compound & case & theory & remark & binding energy (positive if bound) relative to 2 separate atoms of interstitial F 8.6 Å into the In0.5Ga0.5As (Fermi level at the VBM of In0.5Ga0.5As) [eV] \\
\hline
2 F added to a regular As-As bond near the interface of Al$_{2}$O$_{3}$ on the As-terminated (001) face of In$_{0.5}$Ga$_{0.5}$As & 1.2 Å into the In0.5Ga0.5As from interface 2, the lower As-terminated (001) face of In0.5Ga0.5As against Al2O3 & HSE06 & one site in one model; a lower state of another sort isn't counted; includes a wider rearrangement of the stack; not checked against measurements & 3.28 \\